Computed values

| Crystal | Method | Remark | Result |
|---|---|---|---|
| Y single atom + V_S(top) + V_S(bottom), nearest pair, in free-standing 1T-PtS$_{2}$ monolayer | HSE06+rVV10 on r2SCAN+rVV10 geometries | not checked against measurements; the empty opening is metastable; a trap on the path costs more to leave; leaving the opening costs more | barrier to pass through the sheet from where it lands 1.45 eV |
| lone cadmium atom on a free-standing one-layer 1T-TiS$_{2}$ membrane with one missing S atom in the top face | rev-vdW-DF2 on r2SCAN+rVV10 geometries | not checked against measurements | barrier to pass through the sheet from where it lands (from above) 2.22 eV; barrier to pass through the sheet from where it lands (from below) 1.44 eV |
| one Ga atom on a free-standing trigonal-prismatic (1H) MoTe$_{2}$ monolayer lacking one Te atom in the upper face and the Te atom directly beneath it | HSE06+rVV10 on r2SCAN+rVV10 geometries | not checked against measurements; a trap on the path costs more to leave; leaving the opening costs more | barrier to pass through the sheet from where it lands 0.27 eV |
| V adatom on free-standing graphene with a F-passivated six-atom pore (one ring missing), one F on each of the 6 rim atoms | r2SCAN+rVV10 | not checked against measurements; a trap on the path costs more to leave; leaving the opening costs more | barrier to pass through the sheet from where it lands 0.31 eV |
| one Re atom on suspended single-layer 1H-WSe$_{2}$ with a pair of neighbouring V_Se in the upper face | HSE06+rVV10 on r2SCAN+rVV10 geometries | not checked against measurements; assumes that the spin changes freely; leaving the opening costs more | barrier to pass through the sheet from where it lands (from above) 1.64 eV; barrier to pass through the sheet from where it lands (from below) 1.15 eV |
| one Ga atom on suspended single-layer 1H-WSe$_{2}$ with a pair of neighbouring V_Se in the upper face | rev-vdW-DF2 on r2SCAN+rVV10 geometries | not checked against measurements | barrier to pass through the sheet from where it lands (from above) 3.36 eV; barrier to pass through the sheet from where it lands (from below) 2.79 eV |
| one sulfur atom on suspended monolayer 1H-WSe$_{2}$ with a single top-side selenium vacancy | RPBE-D3(0) on r2SCAN+rVV10 geometries | r2SCAN+rVV10 missed the one such barrier measured; bonds of the sheet break open; the atom probably desorbs more easily than it passes; partly strain, at r2SCAN+rVV10's lattice constant | barrier to pass through the sheet from where it lands (from above) 6.70 eV; barrier to pass through the sheet from where it lands (from below) 2.33 eV |
| lone zirconium atom on a free-standing one-layer 1T-HfS$_{2}$ membrane with one missing S atom in the top face | RPBE on r2SCAN+rVV10 geometries | not checked against measurements; may not be converged; from below, a trap on the path costs more to leave | barrier to pass through the sheet from where it lands (from above) 1.89 eV; barrier to pass through the sheet from where it lands (from below) 2.26 eV |